Crystal; Space group; Case; Method; Remark; Result
TiRh7; Fm-3m; under biaxial strain of +2% in the (001) plane; PET-MAD-S 1.6 (machine-learned potential); -; volume 14.1 Å³/atom
Y6AlSn; P4/mmm; -; HSE06; -; density of states within about 0.2 eV of the Fermi level 1.137 states/eV per atom
K2AlH5; P4/mmm; -; r2SCANh; -; calculated smallest direct gap 3.755 eV
Zn4SSeTe2; P3m1; -; PBEsol; -; mean electron mass 0.10 m_e
ScAgSn; P-6m2; -; r²SCAN; -; "resistivity times mean free path, ρλ (in the basal plane) 19.83 10⁻¹⁶ Ω m²; resistivity times mean free path, ρλ (along c) 11.90 10⁻¹⁶ Ω m²"
PtPd3; Cmmm; -; r²SCAN; -; "lattice constant a 5.527 Å; lattice constant b 7.848 Å; lattice constant c 2.762 Å; density 14.26 g/cm³; mean distance to the nearest neighbour 2.762 Å"
YLuH4S4Cl2; Pm; -; r²SCAN; -; energy of formation -1.32 eV/atom
BaCF; C2/m; -; PET-MAD-S 1.6 (machine-learned potential); without LO-TO splitting; top optical phonon 1910 cm-1
Ta2AgGa5; P4/mmm; -; SevenNet-0 (machine-learned potential); -; volume 16.6 Å³/atom
TiCoSi; P4/nmm; under 5 GPa; HSE06; -; density of states within about 0.2 eV of the Fermi level 0.563 states/eV per atom
Hf4PtAg; P4/mmm; -; PBEsol; -; volume 19.4 Å³/atom
HfSSe; P3m1; -; HSE06+D3(BJ); -; volume 22.5 Å³/atom
LiRh2Mg; Fm-3m; -; optB86b-vdW; -; bulk modulus 113 GPa
YScZnAg; P4mm; -; PET-MAD-S 1.6 (machine-learned potential); -; volume 21.3 Å³/atom
Bi2S3; R-3c; -; r2SCAN+D4; without LO-TO splitting; top optical phonon 293 cm-1
GaNbO4; F-43m; -; SevenNet-0 (machine-learned potential); -; "shear modulus (Hill average) 15.21 GPa; Young's modulus (Hill average) 42.96 GPa; elastic constant C11 93.84 GPa; elastic constant C12 75.12 GPa; elastic constant C44 21.07 GPa; Poisson's ratio (Hill average) 0.412"